Compound  Symmetry  Functional  r2SCAN-calculated ε_inf
Rh2O3  Pbca  r2SCAN  14.47